Calculated properties

| Formula | Symmetry | Case | Method | Remark | Result |
|---|---|---|---|---|---|
| reaction HF* → F* + H* on Ru/Si-terminated CsCl-type RuSi(110) precovered with 10.3 F per nm² | - | 0.97 nm² surface supercell | harmonic transition-state theory on optB88-vdW//rev-vdW-DF2 | the same calculation in rev-vdW-DF2 missed its lab check on clean surfaces' barriers; the layer has a lower arrangement that the search missed; the barrier may be too high, as the path starts above the reactants' lowest state; the surface itself rearranges; counts from the reactant's rearranged layer; the top may be too high, as its layer is in a higher form than the reactant's; the search may have missed a lower arrangement of the layer; may include a further rebuilding of the surface; the layer is metastable; a lower path, on which other bonds change too, may exist | log₁₀ of the reaction probability per gas-surface collision at 300 °C, without blocking by the layer -11.1 |
| aqueous [Ti(C2H5O7P2)(OH)(H2O)3]⁻ | - | octahedral, doublet, ligand bound by 2 phosphoryl O, protonated at alcohol O and phosphoryl O; ligand, in any protonation state: 1-hydroxyethane-1,1-diphosphonate | B3LYP-D4/C-PCM with 12 explicit outer waters | - | mean length of the Ti–O bonds to the ligand's phosphoryl donors 2.025 Å; mean Ti–OH bond distance 1.917 Å; mean bond length ⟨Ti–Ow⟩ 2.162 Å; count of donated hydrogen bonds to outer-sphere water 5; total number of HBs accepted from the outer solvating waters 10 |
| α-cristobalite SiO2(101) with 4.9 single silanols per nm² | - | reaction O-AlCl2* + N2H4 → O-AlCl(NHNH2)* + HCl (co-reactant's ligand exchange; following O-H* + AlCl3 → O-AlCl2* + HCl; the grafted Al is bonded to one O and one OH of the surface), 1.63 nm² cell | RPBE//r2SCAN+rVV10 | not checked against measurements | final-state energy with the by-product desorbed, referenced to the isolated reactants 0.81 eV; overall reaction energy at the most favourable site found (isolated reactants → isolated products) 0.69 eV |
| IrSi | Pnma | interstitial Cl, most stable site, Cl next to 1 Si and 3 Ir, host Si displaced off the lattice sites | DFT-r2SCAN | - | Cl vibrational energy ħω (lowest of three modes, frozen host lattice) 43 meV; ħω_2 of Cl in the frozen host (ω1 ≤ ω2 ≤ ω3) 47 meV; energy of the highest of the three local vibrational modes of Cl in a frozen host lattice 47 meV |
| the gas-phase protolysis Ta((CH3)3CN)(N(CH3)2)3 + N2H4 → Ta((CH3)3CN)(N(CH3)2)2(NH2NH) + HN(CH3)2 | - | - | r2SCAN-D4//ωB97X-D3(BJ) | the same calculation in ωB97M-V missed its lab check on activation energies | ΔH‡ (298 K, singlet path, vs. separated reactants) -3.7 kJ mol⁻¹ |
| gallium nitride | - | defect pair of fluorine incorporated on the nitrogen sublattice and zinc incorporated on the gallium sublattice, q = -1 | DFT-r2SCAN | such values missed their lab check, which had only other elements | ΔEB(Ga 2p) w.r.t. perfect bulk (initial-state approx., 1 atom, 3.9 Å from defect center) -0.38 eV; ΔEB(Ga 2p) w.r.t. perfect bulk (initial-state approx., 1 atom, 4.0 Å from defect center) -0.51 eV; ΔEB(Ga 2p) w.r.t. perfect bulk (initial-state approx., 1 atom, 4.2 Å from defect center) -0.36 eV |
| nickel monosilicide | Pnma | N at a vacancy of Ni near Ni on Si's site | r2SCAN + defect scattering theory | not checked against measurements; another form has nearly the same energy | Δρ0,avg/c in the dilute limit 34.6 μΩ cm per at.%; a-axis residual resistivity per atomic percent in the dilute limit 25.6 μΩ cm per at.%; b-axis residual resistivity per atomic percent in the dilute limit 32.4 μΩ cm per at.%; specific residual resistivity along the c axis (dilute limit) 45.7 μΩ cm per at.% |
| Cu in place of one Ti atom 5.1 Å below the Si/Ti-terminated Ti5Si3(0001) surface | - | - | rev-vdW-DF2 | - | signed vertical distance of Cu above the clean slab's top atoms -5.12 Å; off-centre displacement of the copper atom 0.01 Å; shortest d(Cu–Si) 2.56 Å; shortest d(Cu–Ti) 3.11 Å; Bader charge on Cu -0.23 e; maximum host-atom displacement 0.09 Å |